Computed values

wurtzite ZnO(10-10) bearing 11.9 F per nm² after fluorination, Cl atom (bonded to 2 Zn of the surface) of reacted SiH2Cl2 (split into ClFH2Si (with F from the slab, with no bond to the surface) and Cl (on Zn)), coverage = 0.75/nm2 by r²SCAN+rVV10 (remark: the surface is metastable, as it has a lower form; other products may be lower) → min. Cl-Zn bond length (to surface) 2.30 Å, maximum bond length r_max(Cl–Zn_surf) 2.31 Å, height h above the top non-H atom of the adsorbate-free slab 0.4 Å